Simulation summary

When Ni2Pd8Ga [C2/m] (no spin) is calculated with DFT-PBEsol, the density of states within about 0.4 eV of the Fermi level is 1.523 states/eV per atom and the energy relative to the ferromagnetic start is 56.61 meV per Ni atom.